{"compound": "otherwise hydrogen-covered silicon (001)-(2×1) surface", "system": "reaction SiH3Cl(g) → SiH2Cl* + H* (dissociative adsorption) at the two atoms of one dimer (bare Si and bare Si), 2.36 nm² surface cell", "method": "r2SCAN+rVV10", "Si-Si bond length of the newly formed bond in the product [Å]": 2.33, "r(H-Si), bond formed, in the product geometry [Å]": 1.49}